Computed values

formula & case & functional & remark & binding energy (positive if bound) relative to interstitial H 4.9 Å into the 4H-SiC (Fermi level at the CBM of 4H-SiC) [eV] \\
\hline
Al on Si's site with added H near the interface of nitrided SiO2 on the polar faces of 4H-SiC & 0.5 Å into the 4H-SiC from interface 1, the Si face, (0001), of 4H-SiC against nitrided SiO2 & HSE06 & one site in one model; not checked against measurements & 1.99 \\